Calculated properties

ZnO, substitutional K on the Zn site, charge 0, spin 1/2, about Cs symmetry, nucleus: K with 5 O at 2.39 to 3.16 Å, part of the defect, 2.39 Å from the atom with the most spin / r2SCAN on HSE06 geometries / quadrupole coupling constant CQ of ³⁹K: 0.47 MHz / site spin magnetisation (Voronoi-cell integration): 0.011 electrons
amorphous multicomponent oxide with In, Ga and Zn cations in a mole ratio of 2:1:2, O atom (neighbours Ga at 1.86 Å (which has 5 O), Zn at 1.89 Å (5 O), Zn at 1.90 Å (4 O); 3.94 Å from the defect) at an O vacancy (charge +2; the missing O was bonded to 3 In and 1 Zn; nearest metals Zn at 2.0 Å, In at 2.2 Å, In at 2.6 Å, Zn at 2.8 Å and In at 3.2 Å), broadening = 1 eV, energy calibrated to expt. ZnO peak / r2SCAN with half a core hole (remark: such values missed their lab check; a learned potential made the glass) / O K-edge absorption onset at a cross section of 0.25 Mb: 532.37 eV / absorption-weighted mean photon energy ⟨E⟩ at the O K edge from 528 to 548 eV: 539.30 eV / position of the 1st of 6 absorption peaks at the O K edge: 534.7 eV / energy of the 2nd of 6 maxima in the oxygen K-edge X-ray absorption spectrum: 536.5 eV / O K-edge absorption peak energy (3rd of 6 peaks): 538.8 eV / photon energy of the 4th of 6 absorption maxima at the oxygen K edge: 541.1 eV
gaseous MoCp(CO), name: carbonyl(cyclopentadienyl)molybdenum / binary-encounter-Bethe (BEB) theory on G0W0 levels//ωB97X-D3(BJ) (remark: not checked against measurements; a ground state's spin is unsure) / maximum total electron-impact ionization cross section: 23.1 Å² / electron energy at which the ionization cross section peaks: 70 eV
reaction Zr(MeCp)2(CH3)* → Zr(MeCp)2* + CH3* on Si-terminated ZrSi2(021) (axes c < a < b) / RPBE//rev-vdW-DF2 (remark: the barrier may be too low, as DFT didn't follow the whole path) / activation energy from the adsorbed reactant: 0.43 eV
interstitial H near the interface of Al2O3 on In-terminated InP(001), 0.7 Å into the amorphous Al2O3 from interface 2, the lower cation-terminated (001) face of InP against Al2O3, bonded to 1 O at charge +1, bonded to 1 In at charge -1 / HSE06 (remark: one site in one model; the H stays a proton, with its electrons on the stack's own atoms) / net spin moment of the cell at charge 0: 1 Bohr magnetons / minimum bond length at the H atom (H–O bond), charge state 0: 0.974 Å / IAO-based partial atomic charge on H at total charge 0: 0.39 e / largest Hirshfeld atomic magnetic moment, on In, in charge state 0: 0.32 Bohr magnetons
MgO (space group Fm-3m), B on Mg's site next to F on O's site, charge +2, Cs symmetry / r²SCAN / ⟨d(B–O)⟩ over 3 O neighbors of the defect B: 1.405 Å / ⟨d(F–Mg)⟩ over 3 Mg neighbors of the defect F: 2.112 Å / total spin magnetic moment: 0 Bohr magnetons
zero-bias junction of w-Al0.67Sc0.33N(0001) with Ti-terminated TiN(111) on both sides, 8 cation planes thick, ordered alloy with zigzag chains of the rarer cation, rock-salt TiN strained to fit the film, abrupt single-domain model, with Hf in place of all the outermost cations at its top interface / RPBE on r2SCAN+rVV10 geometries (remark: not checked against measurements; the electrode is strained by up to 5.6%) / change in mean electron barrier of both interfaces on polarization reversal (Pup − P_down): -0.55 eV / excess energy of the P↑ state over the P↓ state: -0.63 J/m^2
reaction MoOCl4(g) + 3 SiH3N(CH3)2(g) → MoSi2(s) + SiCl4(g) + 3 CH3NCH2(g) + 5 H2(g) + H2O(g) / CCSD(T) with measured sublimation enthalpies and rev-vdW-DF2's formation energy of the solid / enthalpy of reaction at 298 K: -1.92 eV
a regular Si-O bond near the interface of amorphous Al2O3 on amorphous SiO2, 0.4 Å into the amorphous Al2O3 from interface 1, total charge 0, reaction: among the atoms of Si-O + a free H atom, a step that breaks Al-O, Al-O and Al-O and forms Al-O and O-H / HSE06 (remark: one path at one site in one model; not checked against measurements) / initial-state energy referenced to the neutral site and a free hydrogen atom: 0.06 eV / EFS relative to neutral site + free H atom: 0.92 eV
V-doped 4H-SiC (P6₃mc, 1.56% of Si sites substituted, 7.6×10²⁰ cm⁻³), periodic neutral impurity centers of C1h symmetry, pseudo-cubic site with a first shell of 4 C, pristine r2SCAN lattice vectors, non-SOC calculation / TASK on r2SCAN geometries (remark: not checked against measurements; another form is close in energy, and other methods may prefer it) / calculated VBM-referenced mean energy of the in-gap impurity band (IB) for minority spin: 2.85 eV / calculated bottom of the in-gap minority-spin impurity band, measured from the valence band maximum: 2.80 eV / calculated top of the spin-down (minority) in-gap impurity band, referenced to the valence band top: 2.89 eV / percentage occupancy of the spin-down (minority) impurity band in the gap: 0.0 % / fraction of the minority-spin in-gap impurity band localized on V: 85 % / total projected weight on V's neighbors of the in-gap impurity states in the minority spin channel: 2 %
amorphous In-Ga-O with In:Ga = 1:2, O atom (bonded to 1 In and 2 Ga; 1.95 Å from the defect) at interstitial H (charge -1; as a hydroxyl; nearest metals Ga at 2.5 Å, In at 2.7 Å, Ga at 2.8 Å, Ga at 3.0 Å and In at 3.1 Å) / r²SCAN (remark: such values missed their lab check; a learned potential made the glass; metals trap two of the electrons, and in HSE06 such forms are almost never as stable as charge +1) / electric quadrupole coupling constant C_Q of the O-17 nucleus: 4.82 MHz / quadrupolar asymmetry: 0.45
Si dangling bond back-bonded to three O atoms near the interface of SiO2 on Si0.75Ge0.25(001) strained to Si, 3.6 Å into the amorphous SiO2 from interface 2, total charge 0, reaction: Si-H + H2S → Si-SH + H2 / r2SCAN+rVV10 (remark: one path at one site in one model; the products have a lower arrangement; not checked against measurements) / energy of the transition state relative to the final state: 1.97 eV / energy change of the reaction (products minus reactants): -0.27 eV